First-principles data

| formula | case | method | remark | bond length F-W [Å] | bond length F-Ti (to the surface) [Å] | height above the adsorbate-free surface's top heavy atom [Å] |
|---|---|---|---|---|---|---|
| clean TiN(100) surface | F atom (in F5W; bonded to W, and to Ti of the surface; one of 4 alike) of the adsorbed product of the step WF6 → WF5* + F*, adsorbed at an areal density of 0.86/nm² | r²SCAN+rVV10 | the program warned about the relaxation's electronic state; the product may have lower forms | 2.03 | 2.07 | 2.0 |